| formula | theory | remark | Δ_rE for separately adsorbed species [eV] |
|---|---|---|---|
| iodine transfer from adsorbed SiBrI3 to the Si-terminated TiSi(210) surface (b < c < a setting) to form adsorbed SiBrI2 | rev-vdW-DF2 | not checked against measurements; an adsorbate has partly split | -0.84 |